Simulation summary

Compound, Case, Theory, Remark, "H binding energy relative to interstitial H 4.7 Å into a-Al₂O₃, positive if bound, E_F at the VBM of a-ZrO₂ [eV]"
H-decorated O vacancy near the interface of amorphous ZrO₂ on amorphous Al₂O₃, "in the amorphous Al₂O₃, 0.1 Å away from interface 1", r²SCAN, one site in one model; includes a wider rearrangement of the stack; a lower structure may be missing; the passivant doesn't stay bonded at the defect; its depth differs with its charge; not checked against measurements, 0.40